antifluorite magnesium germanide(110), 9.0 Å thick film
functional: DFT (r2SCAN)
⟨dNN⟩: 2.712 angstrom
vertical distance between the film's topmost and bottommost nuclei: 6.778 angstrom
shortest interatomic contact: 2.686 angstrom

Sc5HfZn6 (space group Cmmm), (010) surface, 14.0 Å film
functional: DFT (r2SCAN)
⟨dNN⟩: 2.842 angstrom
vertical distance between the film's topmost and bottommost nuclei: 11.83 angstrom
shortest interatomic contact: 2.804 angstrom

thorium monoantimonide, (110) slab, thickness ~11 Å, Gd replacing the outermost Th atoms
functional: DFT (PBEsol)
⟨dNN⟩: 3.239 angstrom
height difference Δz between the highest and lowest atoms: 8.326 angstrom
nearest-neighbour distance from a substitution site to the rest of the slab: 3.174 angstrom

Cs2PdI2Cl4 (space group I4/mmm), (100) surface, 8.0 Å film
functional: hybrid DFT (HSE06)
⟨dNN⟩: 2.670 angstrom
vertical distance between the film's topmost and bottommost nuclei: 6.751 angstrom
shortest interatomic contact: 2.301 angstrom

Co₄Rh(110) (space group I4/mmm, No. 139), 3.6 Å thick film
functional: DFT (PBEsol)
⟨dNN⟩: 2.337 angstrom
vertical distance between the film's topmost and bottommost nuclei: 1.849 angstrom
shortest interatomic contact: 2.299 angstrom

Cu₂Ge₂Ni₃(0001) (space group R3̄m, No. 166), 12.3 Å thick film
functional: DFT (r2SCAN)
⟨dNN⟩: 2.359 angstrom
vertical distance between the film's topmost and bottommost nuclei: 10.82 angstrom
shortest interatomic contact: 2.300 angstrom

Al₅Ti₂(100) (space group C2/m, No. 12), 11.3 Å thick film
functional: DFT (r2SCAN)
⟨dNN⟩: 2.693 angstrom
vertical distance between the film's topmost and bottommost nuclei: 9.327 angstrom
shortest interatomic contact: 2.653 angstrom

LaAu3As2 (space group P-1), (010) surface, 14.1 Å film
functional: DFT (PBEsol)
⟨dNN⟩: 2.615 angstrom
vertical distance between the film's topmost and bottommost nuclei: 12.11 angstrom
shortest interatomic contact: 2.477 angstrom